Computed values

* an O vacancy with added Se near the interface of amorphous SiO2 on amorphous InGaZnO4, 1.3 Å into the amorphous InGaZnO4 from interface 1: HSE06 (remark: one site in one model; shallow levels aren't counted; the passivant doesn't stay bonded at the defect; includes a wider rearrangement of the stack; a more oxidized form may be more stable) stable defect charge at EF − EV = 0, with EV that of a-InGaZnO₄ 6 e, stable charge state with the Fermi level at the conduction band minimum of a-InGaZnO₄ 0.00 e